{"formula": "InSc2AlO6", "sg": "R3", "xc": "SevenNet-0 (machine-learned potential)", "bulk modulus [GPa]": 173}
{"formula": "ordered Ga0.2Al0.8As", "sg": "Imm2, no. 44", "xc": "DFT (PBEsol)", "bulk modulus [GPa]": 72}
{"formula": "Ti5C2N3", "sg": "I4/mmm, no. 139", "xc": "GFN1-xTB (tight binding)", "bulk modulus [GPa]": 253}
{"formula": "Pb3S2Se", "sg": "P-3m1, no. 164", "xc": "MACE-MPA-0 (machine-learned potential)", "bulk modulus [GPa]": 47}
{"formula": "diamond cubic Si", "sg": "Fd-3m", "xc": "DFT (r2SCAN)", "bulk modulus [GPa]": 97, "experimental value": "bulk modulus = 98 GPa (isothermal)"}
{"formula": "ordered CdS0.5Se0.5", "sg": "P-4m2, no. 115", "xc": "DFT (LDA)", "bulk modulus [GPa]": 65}
{"formula": "ordered Al0.75In0.25N", "sg": "P-43m, no. 215", "xc": "DFT (r2SCAN)", "bulk modulus [GPa]": 190}
{"formula": "ordered NbAs0.5P0.5", "sg": "Imm2, no. 44", "xc": "DFT (PBEsol)", "bulk modulus [GPa]": 190}